DFT results

| Formula | Symmetry | Theory | Result |
|---|---|---|---|
| Pt2Ni | #139 | r²SCAN | net magnetic moment 0.58 μB per atom |
| HfTiCSi | #6 | r²SCAN | mean distance from Ti to its 2 nearest neighbours 2.152 Å |